Simulation summary

L12 Ag3Au | DFT (PBE) | average DOS within approximately ±0.4 eV of the Fermi level: 0.275 states/eV per atom | Voigt–Reuss–Hill shear modulus: 26.89 GPa | Young's modulus (Voigt–Reuss–Hill average): 73.82 GPa | alloy formation energy referenced to the Fm-3m phases of silver and gold: -43.68 meV/atom
Ti2HfCN2 (I4/mmm) | PET-OMat-S (machine-learned potential) | volume per atom: 11 Å³ per atom
InGaTe2 (P-6m2), neutral Ga-on-Te antisite (next to 3 In), 32-atom cell | PBE+D3(BJ) (remark: doubtful) | total magnetic moment per cell: 0.315 μB | highest spin moment of any atom: 0.021 μB
PtTe (P63/mmc), (10-10) surface, 18.3 Å film | r2SCAN meta-GGA | workfunction: 4.8 eV
MgCl2 (P4_2/mnm), Cl-site Te, biaxial ε_∥ = -1% on (001), doping level 1/16 | DFT (PBE) | calculated widest gap in the density of states around E_F: 2.389 eV | calculated HOMO-LUMO gap: 0.893 eV [observed: undoped MgCl2 (R-3m): band gap = 9.2 eV]
Bi2Sb4Se2Te7 (P1), neutral vacant Te site (site 2 of 7), 30-atom supercell | PBE0 | calculated widest gap in the density of states around E_F: 1.212 eV | calculated HOMO-LUMO gap: 1.212 eV
ordered Sn0.5Ge0.25Si0.25 (Cm), (010) facet, film thickness 8.3 Å | rSCAN | workfunction: 4.5 eV
LaSi2TaO8 (I-4m2), (100) facet, film thickness 10.3 Å | DFT (PBE) | valence band maximum below the vacuum level: 6.9 eV
Mo3WS4Se4 (R3m) | r2SCAN+D3(BJ) | a-axis length: 6.475 Å | c-axis lattice parameter: 18.91 Å
Ga2NAs (P3m1) | r2SCAN meta-GGA | average DOS within approximately ±0.4 eV of the Fermi level: 0.085 states/eV per atom
hexagonal diamond (C), (0001) facet, d_slab = 12.5 Å, hydrogen termination | non-SCC DFTB+LJ (tight binding) | calculated E_g: 7.9 eV [observed: bulk C (phase not stated): band gap = 5.48 eV (0 K, indirect)]
L11 NiCu (R-3m), (11-20) surface, 5.0 Å film | DFT (PBEsol) | net magnetic moment μ: 0.2 μ_B/atom